Simulation summary

[DFT (r2SCAN)] Co-site S at the commensurate CoAl(110)/3C-SiC(111) heterointerface, Si-terminated on the SiC side, area per solute 0.90 nm², supercell with 8:11 surface cells, rotation angle 12.4°, in-plane strains in SiC of 3.1% and -3.3% (remark: not checked against measurements; an idealized interface, with no sites tried inside the SiC; the host has moments that may be an artifact; the interface was relaxed in a higher electronic state): solute binding energy at the most stable site relative to a substitutional site in bulk CoAl, negative if bound = -3.18 eV